In the lab, MgAl2O4 (Fd-3m) shows a shear modulus of 112 GPa (ceramic, 298 K, extrapolated to zero porosity). In the lab, MgAl2O4 (spinel, Fd-3m) shows a Young's modulus of 240 GPa (ceramic, sintered, about 5% porosity), a Poisson's ratio of 0.26 (ceramic, Raytran spinel), a longitudinal speed of sound of 9.93 km/s (isotropic polycrystalline average), a transverse speed of sound of 5470 m/s (average value) and a Debye temperature of 863 K (single crystal, 298 K, from elastic constants, Hill average from single-crystal elastic constants, ultrasonic pulse). r2SCAN gives magnesium aluminate (Cmcm) a shear modulus (Hill average) of 137.5 GPa, a Young's modulus (Hill average) of 341.7 GPa, a Poisson's ratio (Hill average) of 0.243, a longitudinal speed of sound in a polycrystal of 10.09 km/s, a transverse speed of sound in a polycrystal of 5.880 km/s and an elastic Debye temperature of 952.0 K.